First-principles data

Compound & Space group & Theory & Total magnetic moment per atom [μB/atom] \\
\hline
tetragonal Tc$_3$Al & P4/mmm, no. 123 & DFT-r2SCAN & 0.00 \\
cubic K$_2$TiWO$_6$ & Fm-3m, no. 225 & r²SCAN+rVV10 & 0.00 \\
Tl3In2F7 & P312 & optB86b-vdW & 0.00 \\
orthorhombic AcBiI & Cmcm, no. 63 & r²SCAN+rVV10 & 0.00 \\
monoclinic Rb$_2$Zn$_2$TeS$_4$ & C2/m, no. 12 & r²SCAN+rVV10 & 0.00 \\
tetragonal CaSn$_4$ & I4/m, no. 87 & DFT-r2SCAN & 0.00 \\
monoclinic NaVMoO$_6$ & Pc, no. 7 & DFT-r2SCAN & 0.00 \\
antifluorite Na2Se & Fm-3m & DFT-r2SCAN & 0.00 \\
antifluorite diberyllium boride & - & DFT-r2SCAN & 0.00 \\
trigonal Nb$_2$CCl$_2$ & P-3m1, no. 164 & r²SCAN+rVV10 & 0.00 \\
rhombohedral Na$_8$S$_3$ & R-3m, no. 166 & DFT-PBEsol & 0.00 \\
tetragonal Na$_2$LiAlF$_6$ & I4$_1$22, no. 98 & r²SCAN+rVV10 & 0.00 \\
cubic Nb$_3$Co$_3$Sb$_4$ & I-43d, no. 220 & DFT-r2SCAN & 0.00 \\
monoclinic WOTeCl6 & C2, #5 & r²SCAN+rVV10 & 0.00 \\
monoclinic Mg$_6$Al$_6$As$_8$S$_{15}$ & P2/m, no. 10 & r²SCAN+rVV10 & 0.00 \\
Tc7CuSi13 & Cc & DFT-r2SCAN & 0.00 \\
monoclinic Nb$_2$Pd$_5$Te$_5$ & C2, no. 5 & r²SCAN+rVV10 & 0.00 \\
tetragonal PdHg$_2$ & I4/mmm, no. 139 & r²SCAN+rVV10 & 0.00 \\
tetragonal BaMgSnBi & I4/mmm, no. 139 & r²SCAN+rVV10 & 0.00 \\
rhombohedral MgSc$_3$Hf$_4$N$_8$ & R-3m, no. 166 & DFT-r2SCAN & 0.00 \\
tetragonal CaPtN & P4/mmm, no. 123 & DFT-PBEsol & 0.00 \\
rhombohedral Na$_3$YF$_6$ (trisodium yttrium hexafluoride) & R3, no. 146 & DFT-r2SCAN & 0.00 \\
rhombohedral PbP & R3m, no. 160 & DFT-r2SCAN & 0.00 \\
Cu2GaAlSe4 & I-4 & DFT-r2SCAN & 0.00 \\